[r2SCAN] GaIn6P3As4 (R3m, No. 160), Ge atom occupying an In lattice site (Ge(In)) (site 3 of 6), 5.56% Ge-doped: lattice constant a = 4.215 Å, lattice constant c = 72.07 Å, mean dopant–neighbour distance over the 4 closest atoms = 2.444 Å, relative variation of the volume per atom = -0.438 %
[r2SCAN] V2NiSe4 (P-1, No. 2): lattice constant a = 3.395 Å, b = 6.170 Å, lattice constant c = 6.680 Å, mass per unit volume = 6.569 g/cm³, mean distance to the closest neighbouring atom = 2.443 Å, avg. distance from Ni to its 6 NNs = 2.491 Å
[r2SCAN+D3(BJ)] TaHf3S7Se (P3m1, No. 156): lattice constant a = 3.579 Å, lattice constant c = 23.70 Å
[r2SCAN] CoNb4P (P4/mcc, No. 124): lattice constant a = 6.115 Å, lattice constant c = 5.001 Å [experiment: a = 6.118, c = 4.996 Å (Nb4CoSi type, X-ray diffraction)]
[PBEsol] Mo7V (P4/mmm, No. 123), Fe atom occupying a Mo lattice site (Fe(Mo)) (site 2 of 4), 1 out of 28: lattice constant a = 4.385 Å, lattice constant c = 6.195 Å, mean dopant–neighbour distance over the 8 closest atoms = 2.656 Å, relative variation of the volume per atom = -0.813 %
[r2SCAN+D3(BJ)] ZrHfSSe3 (P2/m, No. 10), Cl atom occupying a Se lattice site (Cl(Se)) (site 2 of 3), 1 out of 12: lattice constant a = 6.440 Å, b = 3.720 Å, lattice constant c = 12.27 Å, mean dopant–neighbour distance over the 3 closest atoms = 2.670 Å, relative variation of the volume per atom = -0.985 %
[r2SCAN] LiSn2BiSe4 (P2/m), Hf substituting for Bi, 1 in 4: lattice constant a = 7.192 Å, b = 4.217 Å, lattice constant c = 7.261 Å, mean dopant–neighbour distance over the 6 closest atoms = 2.712 Å, relative variation of the volume per atom = 0.452 %
[r2SCAN+D3(BJ)] tetradymite-type Bi2Se2Te, Ge atom occupying a Te lattice site (Ge(Te)), 1 out of 7: lattice constant a = 4.219 Å, lattice constant c = 29.49 Å, mean dopant–neighbour distance over the 6 closest atoms = 3.061 Å, relative variation of the volume per atom = -2.296 %